Calculated properties

* HfZrB₄ (Pmmm, orthorhombic): r2SCAN meta-GGA shortest B–B bond length 1.81 Å, minimum hafnium–boron bond distance d_min 2.52 Å, minimum zirconium–boron bond distance d_min 2.53 Å
* Cs₂LiAlAs₂ (Ibam, orthorhombic): r²SCAN+rVV10 minimum aluminum–arsenic bond distance d_min 2.52 Å, minimum lithium–arsenic bond distance d_min 2.75 Å, minimum cesium–arsenic bond distance d_min 3.57 Å
* LiCuPdCl₆ (P4₂nm, tetragonal): r2SCAN meta-GGA minimum copper–chlorine bond distance d_min 2.29 Å, minimum palladium–chlorine bond distance d_min 2.32 Å, minimum lithium–chlorine bond distance d_min 2.42 Å
* Pd13In9 (C2/m): r2SCAN meta-GGA minimum palladium–indium bond distance d_min 2.68 Å
* Rb₃BAs₂ (C2/c, monoclinic): r²SCAN+rVV10 minimum boron–arsenic bond distance d_min 1.87 Å, minimum rubidium–boron bond distance d_min 3.23 Å
* Y₂Au₅Al₃ (Cmc2₁, orthorhombic): r2SCAN meta-GGA minimum gold–aluminum bond distance d_min 2.54 Å, minimum yttrium–gold bond distance d_min 3.02 Å
* Ag₄Al₇ (Cm, monoclinic): r2SCAN meta-GGA minimum silver–aluminum bond distance d_min 2.71 Å, shortest Al–Al bond length 2.75 Å
* Ca3Mg2Ag (Cmmm): r2SCAN meta-GGA minimum calcium–silver bond distance d_min 3.16 Å, minimum calcium–magnesium bond distance d_min 3.31 Å
* C6H6Br2O3 (C2/c): r²SCAN+rVV10 minimum hydrogen–oxygen bond distance d_min 0.98 Å, minimum carbon–hydrogen bond distance d_min 1.08 Å, minimum carbon–oxygen bond distance d_min 1.35 Å, shortest C–C bond length 1.38 Å, minimum carbon–bromine bond distance d_min 1.89 Å
* AgAuSn₂Te₄ (P2/m, monoclinic): r²SCAN+rVV10 minimum gold–tellurium bond distance d_min 2.92 Å, minimum silver–tellurium bond distance d_min 2.94 Å, minimum tin–tellurium bond distance d_min 3.04 Å
* RbPuTe₄ (P4/nbm, tetragonal): r²SCAN+rVV10 shortest Te–Te bond length 2.79 Å, minimum plutonium–tellurium bond distance d_min 3.25 Å, minimum rubidium–tellurium bond distance d_min 3.75 Å
* ZrNi4Rh (F-43m): r2SCAN meta-GGA shortest Ni–Ni bond length 2.34 Å, minimum nickel–rhodium bond distance d_min 2.78 Å, minimum zirconium–nickel bond distance d_min 2.79 Å
* Y₄AlBi (F-43m, cubic): r2SCAN meta-GGA minimum yttrium–bismuth bond distance d_min 3.09 Å, minimum yttrium–aluminum bond distance d_min 3.11 Å
* C₁₃H₁₇NO₃SSe₂ (P-1, triclinic): r²SCAN+rVV10 minimum hydrogen–oxygen bond distance d_min 0.98 Å, minimum hydrogen–nitrogen bond distance d_min 1.02 Å, minimum carbon–hydrogen bond distance d_min 1.08 Å, shortest C–C bond length 1.38 Å, minimum oxygen–sulfur bond distance d_min 1.44 Å, minimum carbon–selenium bond distance d_min 1.98 Å
* Hf₂Zr₃P₂Te₄ (R-3m, rhombohedral): r²SCAN+rVV10 minimum hafnium–phosphorus bond distance d_min 2.59 Å, minimum zirconium–phosphorus bond distance d_min 2.59 Å, minimum hafnium–tellurium bond distance d_min 2.88 Å, minimum zirconium–tellurium bond distance d_min 2.91 Å
* Ni₄CoFeS₈ (F-43m, cubic): r2SCAN meta-GGA minimum cobalt–sulfur bond distance d_min 2.21 Å, minimum iron–sulfur bond distance d_min 2.22 Å, minimum nickel–sulfur bond distance d_min 2.31 Å
* MgGa₂ (Cmmm, orthorhombic): r2SCAN meta-GGA shortest Ga–Ga bond length 2.87 Å, minimum magnesium–gallium bond distance d_min 2.89 Å
* CsIrPoO₆ (Imma, orthorhombic): r2SCAN meta-GGA minimum iridium–oxygen bond distance d_min 1.90 Å, minimum polonium–oxygen bond distance d_min 2.09 Å, minimum cesium–oxygen bond distance d_min 3.18 Å
* RbMnSeCl₆ (P1, triclinic): r²SCAN+U+rVV10 minimum manganese–chlorine bond distance d_min 2.24 Å, minimum selenium–chlorine bond distance d_min 2.24 Å, minimum rubidium–chlorine bond distance d_min 3.30 Å
* Hf3Co2Rh (Cmmm): r2SCAN meta-GGA minimum hafnium–cobalt bond distance d_min 2.75 Å, minimum hafnium–rhodium bond distance d_min 2.77 Å
* Li4Ba2TlBi3 (P-4m2): r²SCAN+rVV10 minimum lithium–bismuth bond distance d_min 2.74 Å, minimum lithium–thallium bond distance d_min 2.89 Å, minimum barium–bismuth bond distance d_min 3.67 Å
* Ga2Te2BrCl (Cm): r²SCAN+rVV10 minimum gallium–chlorine bond distance d_min 2.16 Å, minimum gallium–bromine bond distance d_min 2.30 Å, minimum gallium–tellurium bond distance d_min 2.64 Å
* Mg₂AgGa₅ (I4/mmm, tetragonal): r2SCAN meta-GGA shortest Ga–Ga bond length 2.69 Å, minimum magnesium–gallium bond distance d_min 2.80 Å, minimum magnesium–silver bond distance d_min 2.82 Å
* SrCa₂Pt₉ (R-3m, rhombohedral): r2SCAN meta-GGA shortest Pt–Pt bond length 2.68 Å, minimum calcium–platinum bond distance d_min 3.10 Å, minimum strontium–platinum bond distance d_min 3.13 Å
* Rh₃Ir (I4/mmm, tetragonal): r2SCAN meta-GGA minimum rhodium–iridium bond distance d_min 2.69 Å, shortest Rh–Rh bond length 2.69 Å
* Cs2Sn2Te2Se (C2/m): r²SCAN+rVV10 minimum tin–selenium bond distance d_min 2.69 Å, minimum tin–tellurium bond distance d_min 2.93 Å, minimum cesium–selenium bond distance d_min 3.63 Å
* YTaPt₂Sn₂ (Pmn2₁, orthorhombic): r2SCAN meta-GGA minimum tantalum–platinum bond distance d_min 2.55 Å, minimum platinum–tin bond distance d_min 2.66 Å, minimum yttrium–platinum bond distance d_min 2.84 Å
* Al₂O₃ (C2/c, monoclinic): r2SCAN meta-GGA minimum aluminum–oxygen bond distance d_min 1.73 Å
* LiSb(BO₃)₂ (P2₁/c, monoclinic): r2SCAN meta-GGA minimum boron–oxygen bond distance d_min 1.37 Å, minimum antimony–oxygen bond distance d_min 1.97 Å, minimum lithium–oxygen bond distance d_min 2.10 Å
* BaSrP₂O₇ (Pnma, orthorhombic): r2SCAN meta-GGA minimum phosphorus–oxygen bond distance d_min 1.51 Å, minimum strontium–oxygen bond distance d_min 2.45 Å, minimum barium–oxygen bond distance d_min 2.67 Å
* Pd₅Ga₃ (Cmmm, orthorhombic): r2SCAN meta-GGA minimum palladium–gallium bond distance d_min 2.50 Å
* C₇H₄Cl₅FOTi (P2₁/c, monoclinic): r²SCAN+rVV10 minimum titanium–chlorine bond distance d_min 2.20 Å